| Formula | System | Functional | Remark | Core-level Ga 2p3/2 binding energy (from the vacuum level of the adsorbate-free surface, calibrated to one measured line) [eV] |
|---|---|---|---|---|
| amorphous InGaZnO4 with 6.9 OH per nm² | Ga atom (in CH4GaO; bonded to C and O, and to 2 O of the surface) of the adsorbed product of the step O-GaMe2* + H2O → O-GaMe(OH)* + CH4 (earlier: GaMe3 binds at O-H and loses Me as CH4), coverage 0.86 per nm² | PBEsol ΔSCF on r2SCAN+rVV10 geometries | its lab check passed, but had no case like this; one small patch, and a learned potential made the glass; the surface is metastable, as it has a lower form; its calibration, in a metal, may not carry over; the product may have lower forms | 1122.27 |